DFT results

Calculations on the gas-phase dissociative ionization e⁻ + SbMe2(OiPr) → SbMe2⁺ + OiPr + 2 e⁻ with r2SCAN-D4//ωB97X-D3(BJ) (remark: not checked against measurements) yield a thermochemical onset at 0 K of 10.46 eV.

Calculations on S_O near the a-HfO₂/monolayer WS₂ interface (a-HfO₂ side, 3.0 Å from interface 1, site with 3 Hf nearest neighbors) with HSE06+D3(BJ) (remark: one site in one model) yield a total spin moment in charge state +3 of 1 Bohr magnetons, a nearest-neighbor distance of the S atom, to O, charge state +3 of 1.554 Å, a Q(S) from IAO analysis, charge state +3 of 0.55 e and a largest atomic Hirshfeld spin population, on S, charge state +3 of 0.58 Bohr magnetons.

Calculations on a fluorine–titanium defect pair (F_O–Ti_Hf) in ordered Hf₀.₅Zr₀.₅O₂ (Pc, no. 7) (polar orthorhombic phase, Hf and Zr in alternate (001) planes, charge -1, spin 1, on the O site with 2 Hf and 1 Zr at a mean 2.11 Å, about C1 symmetry, nucleus: Zr with 7 O at 2.05 to 2.26 Å, 3.89 Å from the atom with the most spin) with HSE (remark: hardly checked against measurements for such a metal; the isotropic part lacks core polarization) yield a ⁹¹Zr anisotropic hyperfine coupling constant b (A∥ = a + 2b) of -0.24 MHz.

Calculations on an ordered monolayer of the phosphonic acid C10H6F17O3P (R-PO(OH)2 → RPO3H* + H*, R = 1H,1H,2H,2H-perfluorodecyl, H* on a surface anion) on unpassivated (110) face of rutile-structured SnO₂ (molecular coverage 1.86 nm⁻², 2 per periodic cell) with rev-vdW-DF2 (remark: sensitive to the slab's thickness; protons moved, so the layer isn't quite the equation's product) yield a number of gauche dihedrals in the tail chains of 0 per cell, a number of adsorbate–surface bonds averaged over the molecules of 2 per molecule and an average O–Sn bond length (molecule–surface) of 2.07 Å.

Calculations on the reaction N-H* + ZrCp(NMe2)3 → N-Zr(C5H5)(NMe2)2* + HNMe2 (first ligand exchange) on α-cristobalite SiO2(101) with 4.9 NH2 per nm² (1.63 nm² cell) with HSE06-D3(BJ)//r2SCAN+rVV10 (remark: the surface is metastable, as it has a lower form) yield a calculated band gap of the thin slab before the reaction step (surface states included) of 6.01 eV, a pre-reaction HOMO level of the slab relative to E_vac of -6.71 eV, a vacuum-referenced LUMO level of the slab prior to the reaction of -0.71 eV, a calculated energy gap of the thin slab including surface states at the reaction's saddle point of 3.98 eV, a calculated electronic gap of the thin slab model with its surface states following the reaction and release of any volatile product of 4.35 eV and a top of the slab's occupied states referenced to vacuum after the step once any gaseous product has left of -5.16 eV.

With PBEsol ΔSCF on r2SCAN+rVV10 geometries, we obtain for a C atom (bonded to 3 C and Hf) of intact adsorbed Hf(MeCp)2Me(OMe) on bare Ru(0001) (coverage 0.63 per nm²) (remark: not checked against measurements; partly dissociated, with a bond stretched by over 18%; at best metastable, as a reacted form is lower) a core-level C 1s binding-energy shift (relative to C bonded to 3 C and Hf in gaseous Hf(MeCp)2Me(OMe), after adding the adsorbate-free surface's work function) of -0.07 eV.

With RPBE on r2SCAN geometries, we obtain for migration of the antimony interstitial in nickel monosilicide (Pnma, no. 62) (short axis b, intermediate axis a, long axis c) (remark: not checked against measurements) a migration energy along [010] of 1.69 eV, an activation energy for migration in three dimensions of 2.13 eV and a formation energy of the highest transition state for Sb migration, referenced to bulk Sb of 6.14 eV.

With r2SCAN on r2SCAN+rVV10 geometries, we obtain for a C atom (bonded to 2 H and 2 C) of intact adsorbed CpH on pristine Rh(111) (1.01 nm⁻² coverage) a ground-state QTAIM charge of C of 0.01 e, a QTAIM charge of C in the presence of the core hole, including the hole's charge of -1.07 e and an adsorbate's uptake of Bader electrons in response to core ionisation (overstates the charge transfer) of 0.67.

With r2SCAN+rVV10//rev-vdW-DF2, we obtain for the reaction AlH3Cl* → AlH3* + Cl* on Al/Ru-terminated RuAl(110) (remark: this method puts whole depositions too far uphill; the slab's lower magnetic state isn't used) a reaction energy at infinite separation of the adsorbed species of -0.27 eV.

With harmonic transition-state theory on optB88-vdW//rev-vdW-DF2, we obtain for the reaction Al(Me-amd)(C2H5)2* → Al(Me-amd)(C2H5)* + C2H5* on Al/Cu-terminated θ-CuAl2(101) (Me-amd: N,N'-dimethylacetamidinate) (remark: the same calculation in rev-vdW-DF2 missed its lab check on barriers) a log10(k_f/s⁻¹) at 200 °C of 8.9, a log10(k_f/s⁻¹) at 300 °C of 9.5, a log10(k_f/s⁻¹) at 400 °C of 10.0, a log10 of the backward rate constant in site⁻¹ s⁻¹ at 300 °C and unit coverages of 6.9 and a log10 of the fraction of gas-phase collisions with the surface that lead to reaction at 300 °C of 0.0.

With DFT-LDA, we obtain for lanthanum-doped HfO₂, antipolar orthorhombic phase (Pbca), 6.25% of cation sites doped, 1.56% of oxygen sites vacant as compensation (on a (111) polar-phase template at -3% epitaxial strain, in its own energetically favored orientation, one Hf₃₀La₂O₆₃ quasirandom configuration) (remark: not checked against measurements) an energy relative to the polar o-phase (Pca2_1) film of -4.7 meV per formula unit.

With HISS, we obtain for a vacant oxygen site in wurtzite beryllium oxide (μ_tot(q = +1) = 1 μB, μ_tot(q = 0) = 0 μB) (remark: such values missed their lab check) a vertical photoluminescence energy for electron capture at charge +1 of 4.11 eV, a vertical optical ionization energy, electron to the conduction band, initial charge state 0 of 7.96 eV, a vertical emission energy for recombination of a valence band hole with the defect in charge state 0 of 2.89 eV and an E_abs for hole photoemission to the valence band from q = +1 (vertical) of 6.74 eV.

Calculations on H* on Al-terminated Al₃Ti(110) with C preadsorbed at a coverage of 10.7 nm⁻² (lateral cell area: 1.4 nm²) with rev-vdW-DF2 (remark: the surface itself rearranges; the layer rearranges into a lower form than its reference; the layer has a lower arrangement that the search missed; may include a further rebuilding of the surface) yield a ΔWF on adsorption of -0.09 eV and a largest harmonic frequency of the adsorbed species of 1220 cm-1.

Calculations on an intermediate of the proton-transfer (protolysis) reaction Mo(CH₂CHCH₂)₄ + HCl → Mo(CH₂CHCH₂)₃Cl + CH₃CHCH₂ in the gas phase (singlet spin state, no reacting bonds other than Mo–C (old) and H–C (new)) with ωB97X-D3(BJ) yield a H–C distance (bond formed in the reaction) of 1.15 Å and a MBO(H–C) for the bond formed during the reaction of 0.74.

With transition-state theory with Eckart tunneling on PBE0-D3(BJ)//ωB97X-D3(BJ), we obtain for the gas-phase silylation NbBr5 + SiH2Cl2 → Nb(SiHCl2)Br4 + HBr (remark: not checked against measurements) a common logarithm of the high-pressure limiting rate coefficient in cm³ molecule⁻¹ s⁻¹ at 100 °C of -29.7, a common logarithm of the high-pressure limiting rate coefficient in cm³ molecule⁻¹ s⁻¹ at 200 °C of -26.6, a common logarithm of the high-pressure limiting rate coefficient in cm³ molecule⁻¹ s⁻¹ at 300 °C of -24.6 and a common logarithm of the high-pressure limiting rate coefficient in cm³ molecule⁻¹ s⁻¹ at 400 °C of -23.1.

Calculations on trimethylindium adsorbed on clean TaC(100) (coverage 0.78 × 10¹⁴ cm⁻², molecular state) with rev-vdW-DF2 yield a shortest bond from adsorbate In to surface C of 2.37 Å.